Crystal	Space group	Method	Lightness in the CIE L*a*b* color space	Redness (a*)	Yellowness (b*)	Metric chroma C*ab
tetragonal TiNbPdCu	P4mm, No. 99	DFT-r2SCAN	81	0.00	3	3
Pd12GaSb3	P4/mmm	DFT-r2SCAN	85	-1	2	2
tetragonal NbPd₂Pt₉	P4/mmm, No. 123	DFT-r2SCAN	86	1	5	5
tetragonal CaCoP	P4/nmm, No. 129	r2SCAN+rVV10	75	-4	8	9
orthorhombic Ba₃Al₂SnGe	Imm2, No. 44	DFT-r2SCAN	71	0.00	-3	3
rhombohedral La₃YRh₈	R3m, No. 160	DFT-r2SCAN	82	6	6	8
orthorhombic Ca₂Pd₃	Immm, No. 71	DFT-r2SCAN	75	-4	-1	4
tetragonal Pd₅AuP	P4/mmm, No. 123	DFT-r2SCAN	79	1	3	4
tetragonal Sc₃Rh₂	P4/mmm, No. 123	DFT-r2SCAN	73	4	14	15
tetragonal MgFeGa	P4/nmm, No. 129	DFT-r2SCAN	77	3	5	5
cubic CrFeAs	F4̄3m, No. 216	DFT-r2SCAN	72	8	-5	10
orthorhombic CaLaGaGe	Amm2, No. 38	DFT-r2SCAN	72	0.00	-6	6
tetragonal YTiCo	P4/nmm, No. 129	DFT-r2SCAN	73	10	-8	12
hexagonal Sc₃Ir₂Ga₃	P6̄2m, No. 189	DFT-r2SCAN	80	3	6	7
orthorhombic CaNiIn₄	Cmcm, No. 63	DFT-r2SCAN	84	1	2	2
monoclinic La₄AsSeS₂	P2/m, No. 10	r2SCAN+rVV10	45	-6	-18	19
cubic Y₂AgAu	Fm3̄m, No. 225	DFT-r2SCAN	69	4	19	20
hexagonal CaC₁₂	P6/mmm, No. 191	r2SCAN+rVV10	70	19	39	43
orthorhombic TiMo₂	Fmmm, No. 69	DFT-r2SCAN	82	0.00	4	4
Y2Zr3Zn2	R3m	DFT-r2SCAN	81	-1	2	2
tetragonal TiPd₃Be₂	P4/mmm, No. 123	DFT-r2SCAN	78	4	3	5
hexagonal La₆NiGa₂	P6̄2m, No. 189	DFT-r2SCAN	84	2	2	3
orthorhombic SrMgZnAl₂	Imm2, No. 44	DFT-r2SCAN	82	-1	6	6
orthorhombic Ba₂Pd₅Ag₅	Pmmm, No. 47	DFT-r2SCAN	79	2	2	3